DFT results

At the HSE06 on r2SCAN geometries level, an O atom (bonded to 4 Zn; 2.48 Å from the defect) at an O vacancy with one H 2.2 Å away (charge -1; as H on metal; the missing O was bonded to 4 Zn; the metals nearest to the vacant site are Zn at 1.6 Å, Zn at 1.6 Å, Zn at 1.9 Å, Zn at 2.3 Å and Zn at 3.4 Å) in amorphous In-Zn oxide (In:Zn = 1:5) (remark: such values missed their lab check; a learned potential made the glass; it may ionize in a larger cell; metals trap two of the electrons, and in HSE06 such forms are almost never as stable as charge +1) shows a ¹⁷O quadrupolar coupling constant C_Q of -1.52 MHz.
At the DFT-r2SCAN level, an O atom (neighbours Ga at 1.84 Å (which has 4 O), Zn at 1.92 Å (4 O), Zn at 2.15 Å (4 O), Zn at 2.32 Å (4 O); 2.53 Å from the defect) at an O vacancy holding one H (charge +1; as H on metal; the missing O was bonded to 4 Zn; nearest metals Zn at 1.7 Å, Zn at 2.0 Å, Zn at 2.2 Å, Zn at 2.7 Å and Zn at 3.2 Å) in amorphous gallium zinc oxide with an atomic Ga:Zn ratio of 1:2 (remark: such values missed their lab check; a learned potential made the glass; the sign means little, as η is near 1) shows a ¹⁷O quadrupolar coupling constant C_Q of 2.75 MHz and a quadrupolar asymmetry parameter ηQ of 0.98.